DFT results

HSE06 predicts that Cs$_{2}$PdBi$_{2}$ (space group #63) has a calculated smallest direct band-gap energy E$_{g}$,dir of 1.30 eV, a calculated electronic band gap E$_{g}$ with SOC included of 0.85 eV and a calculated minimum vertical band gap in the presence of SOC of 0.96 eV.
r2SCAN+rVV10 gives LaTeBr (space group #62) a calculated smallest direct band-gap energy E$_{g}$,dir of 1.01 eV and a calculated electronic band gap E$_{g}$ with SOC included of 0.82 eV.
HSE06 gives C11H8N2S (space group P21) a calculated smallest direct band-gap energy E$_{g}$,dir of 3.70 eV and a calculated electronic band gap E$_{g}$ with SOC included of 3.70 eV.
r2SCAN predicts that HgBeS$_{2}$ (space group #31) has a calculated smallest direct band-gap energy E$_{g}$,dir of 1.46 eV and a calculated electronic band gap E$_{g}$ with SOC included of 1.40 eV.
HSE06 gives Mn5Cr(PO4)6 (space group P1) a calculated smallest direct band-gap energy E$_{g}$,dir of 2.09 eV.
HSE06 predicts that C$_{18}$H$_{15}$BrNO$_{3}$P (space group #2) has a calculated smallest direct band-gap energy E$_{g}$,dir of 4.77 eV and a calculated electronic band gap E$_{g}$ with SOC included of 4.75 eV.
HSE06 predicts that NaEr(PO$_{4}$)F (space group #12) (remark: 4f levels left out) has a calculated smallest direct band-gap energy E$_{g}$,dir of 7.64 eV.
r2SCAN predicts that potassium rhodizonate (KC$_{3}$O$_{3}$) has a calculated smallest direct band-gap energy E$_{g}$,dir of 1.44 eV.